According to r²SCAN+rVV10, C30H34O8 (space group P-1, #2) has an average atomic basin volume of carbon from Bader analysis of 9.4 Å³, an average atomic basin volume of hydrogen from Bader analysis of 6.1 Å³ and an average atomic basin volume of oxygen from Bader analysis of 13.9 Å³. At the r²SCAN+U level, Al2VO7B2 (space group R32, #155) shows an atomic volume of 12.1 Å³/atom.